Simulation summary

scheelite samarium vanadate, temperature: 300 K / r²SCAN / percentage ratio of third-order to harmonic forces under classical thermal sampling 14 / percentage contribution of four-phonon processes to the scattering of heat-carrying phonons 3 / percentage of κ_lat carried by phonon coherences 5
AlSnO(BO3) in Pnma, #62, temperature: 300 K / r²SCAN / median phonon mean free path for heat conduction 63 nm / median vg of heat-carrying phonons 3.3 km/s / median heat-carrier lifetime 17 ps